First-principles data

| crystal | space group | case | method | result |
|---|---|---|---|---|
| Ta$_{2}$VO$_{6}$ | C2/m | at 600 kelvin | r2SCAN+U | κ$_{lat}$ 2.8 W/mK; isotopically pure lattice thermal conductivity 2.8 W/mK; phonon thermal conductivity for a grain size of 100 nm 2.3 W/mK; lattice contribution to the thermal diffusivity 0.93 mm²/s; heat capacity at constant volume (C$_{v}$) 3.03 MJ/(m³ K); heat-capacity-weighted anharmonic linewidth (% of frequency) 6.9 |
| mullite-type LaMn$_{2}$O$_{5}$ | - | at 300 kelvin | r2SCAN+U | lattice thermal conductivity (κ$_{l}$) along [100] 8.8 W/mK; κ$_{ph}$ ∥ b 12 W/mK; LTC along the c-axis 13 W/mK |
| BaSc2(P2O7)2 | P-1 | at 600 K | DFT (r2SCAN) | κ$_{lat}$ 1.5 W/mK; isotopically pure lattice thermal conductivity 1.5 W/mK; phonon thermal conductivity for a grain size of 100 nm 1.4 W/mK; lattice contribution to the thermal diffusivity 0.61 mm²/s; heat capacity at constant volume (C$_{v}$) 2.46 MJ/(m³ K); heat-capacity-weighted anharmonic linewidth (% of frequency) 4.0 |
| Mg$_{2}$GeSiN$_{4}$ | Pmn2$_{1}$ | at 600 kelvin | DFT (r2SCAN) | κ$_{lat}$ 27 W/mK; isotopically pure lattice thermal conductivity 28 W/mK; phonon thermal conductivity for a grain size of 100 nm 14 W/mK; lattice contribution to the thermal diffusivity 8.2 mm²/s; heat capacity at constant volume (C$_{v}$) 3.28 MJ/(m³ K); heat-capacity-weighted anharmonic linewidth (% of frequency) 0.96 |